DFT results

tetragonal Y5RuAg4 in P4/mmm, (101)-oriented surface, thickness t = 10.3 Å
functional: PBEsol
density of states within about 0.2 eV of the Fermi level: 0.858 states/eV per atom

tetragonal Ta5Nb4Pt in P4/mmm
functional: r²SCAN+SOC
density of states within about 0.2 eV of the Fermi level: 1.048 states/eV per atom

monoclinic Y5S6 in C2/m, (010)-oriented surface, thickness t = 11.5 Å
functional: PBEsol
remark: doubtful: the average over energy may be far from the value at the Fermi level itself, and can even change the other way
density of states within about 0.2 eV of the Fermi level: 0.475 states/eV per atom

rhombohedral SrNiAl2 in R3m, (11-20)-oriented surface, thickness t = 8.4 Å
functional: r2SCAN
remark: doubtful
density of states within about 0.2 eV of the Fermi level: 0.530 states/eV per atom

Zr4AlAs in P4/mcc, (101) surface, 4.2 Å film
functional: HSE06
density of states within about 0.2 eV of the Fermi level: 0.834 states/eV per atom

LaPdZnGe2 in I-4m2, (100) surface, 6.3 Å film
functional: HSE06
remark: doubtful: the cell's symmetry or starting geometry may have kept it from a lower structure
density of states within about 0.2 eV of the Fermi level: 0.389 states/eV per atom

rhombohedral Sc4AgIn2Ga in R-3m
functional: optPBE-vdW
density of states within about 0.2 eV of the Fermi level: 0.934 states/eV per atom

tetragonal V2RhPd2 in I4/mmm
functional: r²SCAN+D3(BJ)
density of states within about 0.2 eV of the Fermi level: 0.692 states/eV per atom

tetragonal LaRh4Sn6 in I-42m, (001)-oriented surface, thickness t = 9.6 Å
functional: r2SCAN
density of states within about 0.2 eV of the Fermi level: 0.492 states/eV per atom

AlB2-type HfB2 in P6/mmm, (11-20) surface, 10.9 Å film
functional: LDA
density of states within about 0.2 eV of the Fermi level: 0.432 states/eV per atom

trigonal AuCu5Sn6 in P-31m, (11-20)-oriented surface, thickness t = 10.8 Å
functional: HSE06
density of states within about 0.2 eV of the Fermi level: 0.331 states/eV per atom

trigonal Au5In2Sb2 in P-3m1, (11-20)-oriented surface, thickness t = 6.1 Å
functional: PBEsol
density of states within about 0.2 eV of the Fermi level: 0.400 states/eV per atom

orthorhombic Ge9C in Imm2, (100)-oriented surface, thickness t = 5.8 Å
functional: WC
density of states within about 0.2 eV of the Fermi level: 0.373 states/eV per atom

tetragonal Mg4NiCu in P4/mcc, (101)-oriented surface, thickness t = 6.0 Å
functional: PBEsol
density of states within about 0.2 eV of the Fermi level: 0.557 states/eV per atom

monoclinic Mg4Co in C2/c, (001)-oriented surface, thickness t = 15.6 Å
functional: HISS
density of states within about 0.2 eV of the Fermi level: 0.342 states/eV per atom
spin polarisation near the Fermi level: 6.56 %
largest spin moment on one atom: 1.881 μB

Y3C, (11-20) film, about 7 Å thick, with Sc for the outermost Y
functional: HSE06
density of states within about 0.2 eV of the Fermi level: 0.558 states/eV per atom

tetragonal FrAlGe in P4/nmm, (100)-oriented surface, thickness t = 10.8 Å
functional: PBEsol
remark: doubtful: the average over energy may be far from the value at the Fermi level itself, and can even change the other way
density of states within about 0.2 eV of the Fermi level: 0.229 states/eV per atom

monoclinic Ca3Pt4Ga2 in C2/m, (001)-oriented surface, thickness t = 16.9 Å
functional: PBEsol
remark: doubtful
density of states within about 0.2 eV of the Fermi level: 0.432 states/eV per atom

orthorhombic LaIr2Al3 in Cmcm, (110)-oriented surface, thickness t = 18.5 Å
functional: r2SCAN
density of states within about 0.2 eV of the Fermi level: 0.476 states/eV per atom

tetragonal TaMoN in P4/nmm
functional: r2SCAN
density of states within about 0.2 eV of the Fermi level: 0.260 states/eV per atom

monoclinic MgAu3Zn4 in C2/m, (010)-oriented surface, thickness t = 3.6 Å
functional: BEEF-vdW
remark: doubtful
density of states within about 0.2 eV of the Fermi level: 0.368 states/eV per atom

Ca3La4, (101)-oriented film, parent-cubic {771} orientation, thickness of about 11 Å, with replacement of the outermost calcium by lithium
functional: PBEsol
density of states within about 0.2 eV of the Fermi level: 1.442 states/eV per atom

tetragonal ZrNbSb in I4/mmm, (001)-oriented surface, thickness t = 22.3 Å
functional: AM05
density of states within about 0.2 eV of the Fermi level: 0.661 states/eV per atom

trigonal Ti6N2O in P-31m
functional: HSE06
density of states within about 0.2 eV of the Fermi level: 0.418 states/eV per atom

monoclinic Zr2TiN2 in C2/m, (010)-oriented surface, thickness t = 9.2 Å
functional: WC
density of states within about 0.2 eV of the Fermi level: 0.539 states/eV per atom

tetragonal HfTiCu in I4mm, (110)-oriented surface, thickness t = 10.7 Å
functional: AM05
density of states within about 0.2 eV of the Fermi level: 1.108 states/eV per atom

LaNiRuGe2 in I-4m2, (100) surface, 12.2 Å film
functional: optB88-vdW
density of states within about 0.2 eV of the Fermi level: 0.498 states/eV per atom

cubic ScRhPtZn in F-43m, (110)-oriented surface, thickness t = 8.8 Å
functional: PBEsol
density of states within about 0.2 eV of the Fermi level: 0.439 states/eV per atom

hexagonal TiAuAl in P63/mmc
functional: HSE12s
density of states within about 0.2 eV of the Fermi level: 0.520 states/eV per atom

Hf2Co2Zn, (010)-oriented film, approximately 10 Å thick, indexed in the ordered unit cell, with Ni on the outermost Co sites
functional: HSE06
density of states within about 0.2 eV of the Fermi level: 0.557 states/eV per atom

tetragonal Fe5PtPdNi3 in P4mm, (110)-oriented surface, thickness t = 7.3 Å
functional: PBEsol
density of states within about 0.2 eV of the Fermi level: 1.054 states/eV per atom
spin polarisation near the Fermi level: -62.36 %
largest spin moment on one atom: 3.137 μB

tetragonal Sr5AgZn4 in P4/mmm, (101)-oriented surface, thickness t = 11.2 Å
functional: HISS
density of states within about 0.2 eV of the Fermi level: 0.601 states/eV per atom